Computed values

HSE06 run on RbSe (P31m), K substituting for Rb (site 1 of 2), 1 in 18 finished: substitution energy E_sub = -0.02 eV